DFT results

trigonal WMo2S5Te in P3m1; DFT (PBEsol) (remark: doubtful: it includes the strain energy of another functional's geometry); energy of formation: -0.82 eV/atom
cubic ZrAuCuAl in F-43m; MACE-MPA-0 (machine-learned potential); bulk modulus: 131 GPa